With DFT-r2SCAN, we obtain for Sc3Mg3Pd2Au (No. 189) a reflectance (450 nm) of 52 %, a reflectance (550 nm) of 58 %, a reflectance (633 nm) of 67 % and a reflectance (650 nm) of 68 %.
With DFT-r2SCAN, we obtain for ZrCuZn (No. 194) a reflectance (450 nm) of 55 %, a reflectance (550 nm) of 67 %, a reflectance (633 nm) of 67 % and a reflectance (650 nm) of 65 %.
Calculations on Ca2LaSiN (P4/mmm) with DFT-r2SCAN yield a reflectance (450 nm) of 38 %, a reflectance (550 nm) of 36 %, a reflectance (633 nm) of 35 % and a reflectance (650 nm) of 35 %.
Calculations on Sr2PdPtGa4 (No. 38) with DFT-r2SCAN yield a reflectance (450 nm) of 43 %, a reflectance (550 nm) of 53 %, a reflectance (633 nm) of 63 % and a reflectance (650 nm) of 64 %.
With DFT-r2SCAN, we obtain for SrRh2Sn2 (No. 139) a reflectance (450 nm) of 46 %, a reflectance (550 nm) of 44 %, a reflectance (633 nm) of 47 % and a reflectance (650 nm) of 48 %.
Calculations on Pa2Pt4BeSi3 (No. 115) with DFT-r2SCAN yield a reflectance (450 nm) of 41 %, a reflectance (550 nm) of 54 %, a reflectance (633 nm) of 58 % and a reflectance (650 nm) of 56 %.
Calculations on CdSnBi2 (No. 122) with r²SCAN+rVV10 yield a reflectance (450 nm) of 41 %, a reflectance (550 nm) of 42 %, a reflectance (633 nm) of 38 % and a reflectance (650 nm) of 38 %.
Calculations on Y2MgPd3Al4 (No. 115) with DFT-r2SCAN yield a reflectance (450 nm) of 40 %, a reflectance (550 nm) of 57 %, a reflectance (633 nm) of 69 % and a reflectance (650 nm) of 70 %.